Simulation summary

Zn₆TeS₄Se (Cm)
functional: PET-OMAD-S+D3(BJ) (machine-learned potential)
volume per atom: 20.4 A^3/atom

SrMgAlNbO6 (F-43m)
functional: mBJ
remark: doubtful
hole eff. mass (directional harmonic avg.): 1.323 m0

Hf3ZrSe8 (P2/m)
functional: HSE12
computed band gap: 0.92 eV

ZrBiSe (Immm)
functional: GGA-PBEsol
enthalpy of formation: -0.80 eV per atom

Al₃GaN₂As₂ (Cmm2)
functional: N12
volume per atom: 15.3 A^3/atom

Ta2Ge (I4/mcm)
functional: LDA (VWN)
density of electronic states g(E) within roughly 0.2 eV on either side of the Fermi level: 0.604 states/eV per atom

InSb3N2As2 (P3m1)
functional: PET-MAD-S 1.6 (machine-learned potential)
remark: without LO-TO splitting
ω_max(Γ): 579 cm-1

SrCuCl₄ (I4/mcm)
functional: TASK
remark: not the ground state
max. atomic spin moment m_s: 0.570 μ_B